Calculated properties

At the DFT (PBEsol) level, a periodic (110) heterostructure of alternating B1-phase MgO and BeO layers (5:1 cation layers per repeat, no external stress) (remark: not checked against measurements) shows a total energy referenced to 0.833 NaCl-type MgO plus 0.167 wurtzite-type BeO of 167.7 meV per formula unit.